Computed values

* hexagonal perovskite Ba₅Nb₄O₁₅, palladium-on-niobium substitution (PdNb) (3-fold site), 1 in 4: optB88-vdW theoretical widest gap near the Fermi level 1.371 eV, theoretical gap between filled and empty levels 0.000 eV [experiment: undoped Ba5Nb4O15 (layered perovskite, P-3m1): band gap 3.85 eV]